## CuMo8 [I4/mmm], +1.5% uniaxial strain along [110]
EAM (force field) results
strain energy: 3.005 meV/atom
uniaxial tensile stress (negative in compression): 4.185 GPa